Computed values

Q: What does GGA-PBEsol give for Cu$_{3}$FeZr$_{2}$ (space group R$\bar{3}$m, no. 166) (lattice fixed to that of Zr$_{2}$FePt$_{3}$)?
A: The average nearest-neighbor distance is 2.674 Å and the Cu-site bond length averaged over the 12 nearest neighbours is 2.800 Å.

Q: What does PBE+D3(BJ) give for PtTe (space group R-3m) (+2% biaxial strain in the (0001) plane, other dimensions held)?
A: The average nearest-neighbor distance is 2.628 Å, the minimum first-shell coordination distance d$_{min}$ of Te is 2.628 Å and the longest Te–X distance (X = first-shell neighbor) is 2.628 Å.

Task: estimate the r²SCAN result for Rb5Cd2As3 (space group I4/mmm) (on the lattice of Cs5Cd2As3).
Answer: average nearest-neighbor distance 3.374 Å and mean first-shell distance at the Rb site 3.752 Å

Task: estimate the GGA-PBE result for SnCSi$_{2}$O$_{8}$ (space group C2, no. 5) (lattice fixed to that of GeCSi$_{2}$O$_{8}$).
Answer: average nearest-neighbor distance 1.561 Å and Sn-site bond length averaged over the 4 nearest neighbours 1.964 Å

Q: What does GGA-PBEsol give for rutile titanium(IV) oxide (space group P4$_{2}$/mnm, no. 136) (biaxially strained by +1.5% in the (001) plane, cell otherwise fixed)?
A: The average nearest-neighbor distance is 1.954 Å, the minimum first-shell coordination distance d$_{min}$ of O is 1.954 Å and the longest O–X distance (X = first-shell neighbor) is 2.017 Å.

Task: estimate the GGA-PBE result for ordered Hf$_{0.5}$Ti$_{0.5}$O$_{2}$ (space group P2$_{1}$2$_{1}$2, no. 18) (biaxially strained by -3% in the (001) plane, cell otherwise fixed).
Answer: average nearest-neighbor distance 1.932 Å, minimum first-shell coordination distance d$_{min}$ of O 1.873 Å and longest O–X distance (X = first-shell neighbor) 2.158 Å

Task: estimate the GGA-PBE result for Ag2NiSn (space group Pm) (+3.6% biaxial strain in the (001) plane, other dimensions held).
Answer: average nearest-neighbor distance 2.696 Å, minimum first-shell coordination distance d$_{min}$ of Sn 2.586 Å and longest Sn–X distance (X = first-shell neighbor) 3.420 Å

Task: estimate the GGA-PBE result for FePt$_{2}$Co (space group P4/mmm, no. 123) (lattice fixed to that of CoNi$_{2}$Fe).
Answer: average nearest-neighbor distance 2.480 Å and Pt-site bond length averaged over the 12 nearest neighbours 2.504 Å